Calculated properties

PBEsol+DMFT predicts that Ni₇Sn (Fm-3m, no. 225) has a largest long-lived d-shell local moment in the paramagnetic state of 0.311 μB and a highest instantaneous on-site magnetic moment of the d electrons of 1.054 μB.